Calculated properties

vdW-DF-cx run on cubic K3LaBr6 (Fm-3m) (remark: doubtful) finished: hole mass (harmonic mean over directions) = 1.905 m_e
AM05 run on Sn2Ge2SeTe3 (Cm), +0.8% uniaxial strain along [001] (remark: doubtful) finished: hole mass (harmonic mean over directions) = 0.264 m_e
AM05 run on monoclinic MgZnO2 (Pm) finished: hole mass (harmonic mean over directions) = 0.935 m_e
PBE run on rhombohedral ScBi2AlO6 (R3), +3% biaxial strain in the (0001) plane, other dimensions held finished: hole mass (harmonic mean over directions) = 3.538 m_e, energy relative to the unstrained cell = 19.37 meV/atom, mean in-plane stress, positive in tension = 7.693 GPa